Calculated properties

Within MACE-MPA-0+D3(BJ) (machine-learned potential), ordered InAs<sub>0.6</sub>Sb<sub>0.4</sub> (R3m, #160) is found to have a lowest optical phonon at the zone centre (negative if imaginary) of 24.01 cm⁻¹.